AuCu3 (P-6m2, #187), neutral point defect V(Au), 36-atom supercell by PBE → density of states within about 0.4 eV of the Fermi energy 0.298 states/eV per atom
NaAu2CdGe2(100) (Imm2, #44), film thickness 4.3 Å by PBEsol (remark: doubtful) → density of states within about 0.2 eV of the Fermi energy 0.363 states/eV per atom
Li2PdH4 (I4/mmm), (101) surface, 11.0 Å film by SCAN → ionization energy 5.72 eV
Pd2GeSi (Pmn21), (100) surface, 3.5 Å film by PBE → ⟨d_NN⟩ 2.355 angstrom, separation of the film's two opposite outermost atomic planes 2.674 angstrom, closest atom–atom distance 2.304 angstrom
SbI3Cl2F6 (P-1) by PBE+D3(BJ) (remark: doubtful: the cell and its end members may not have kept one structure) → ΔH_mix relative to SbI3Cl8 (P-1) and SbI3F8 (P-1) 31.70 meV atom⁻¹
RuCo2 (P-3m1, #164) by PBEsol (remark: not the ground state) → average volume per atom 11.5 A^3/atom
Al2BAs3(11-20) (P3m1, #156), film thickness 5.8 Å by HSE06 (remark: doubtful: the step to a band edge, which was taken from another method's bands, may not hold here) → computed E_g^dir 0.747 eV
As2Se3 (P2_1/c, #14), two-dimensional (2D) nanosheet, 1 monolayer by PET-OMat-S+D3(BJ) (machine-learned potential) → heat of formation 0.04 eV atom⁻¹
Ga3AlAs4 (Cm), (010) surface, 4.0 Å film by MACE-MPA-0 (machine-learned potential) → specific surface energy 0.54 J m⁻²
Mg2SnGeO6 (R3), neutral Ge vacancy, 40-atom cell by PBEsol → average outward displacement of the defect's nearest neighbors 0.232 angstrom, largest atomic shift in the host crystal 0.282 angstrom
Sb6STe8 (C2/m, #12) by PBE+D3(BJ) → average volume per atom 30.6 A^3/atom
Sc3Al2N5 (I4/mmm, #139) by PBEsol → lattice parameter along the a axis 3.075 angstrom, cell parameter along the c axis 21.59 angstrom
Li4Pt4ZnGa7 (Immm, #71), two dopants in close proximity by PBEsol → d_min(Zn–Zn) 3.015 angstrom
Ge5SiN8 (I-4, #82), neutral point defect Si(Ge) (site 1 of 2), 28-atom supercell, referenced to the pure elements by PW91 (remark: doubtful: it includes the strain energy of another functional's geometry) → ΔE_f -2.59 eV
HfVTe4 (P2/m), Fe substituting for V, 1 in 4 by PET-OMat-S (machine-learned potential) (remark: doubtful: it includes the strain energy of another functional's geometry) → energy of substitution 1.02 eV
TiNiGe2(100) (Pmn2_1, #31), film thickness 5.8 Å by r²SCAN → ⟨d_NN⟩ 2.480 angstrom, separation of the film's two opposite outermost atomic planes 4.301 angstrom, closest atom–atom distance 2.353 angstrom